Computed values

r²SCAN run on KCu2ZnH5 (space group I4/mcm, no. 140) finished: H Bader charge = -0.44 e
r²SCAN run on CsTcH8 (space group R3m) finished: H Bader charge = -0.23 e
r²SCAN run on MgNi2H3 (space group Cmce) finished: H Bader charge = -0.42 e
r²SCAN run on Sr2Rh4H13 (space group F-43m, no. 216) finished: H Bader charge = -0.28 e
r²SCAN run on K3ReH6 (space group Fm-3m, no. 225) finished: H Bader charge = -0.55 e
r²SCAN run on Na2IrH7 (space group Imm2, no. 44) finished: H Bader charge = -0.28 e
r²SCAN run on Cs2CrH5 (space group P4/mmm, no. 123) finished: H Bader charge = -0.58 e
r²SCAN run on Na3RuH7 (space group Imm2, no. 44) finished: H Bader charge = -0.42 e
r²SCAN run on KNa2AuH5 (space group I4/mcm, no. 140) finished: H Bader charge = -0.38 e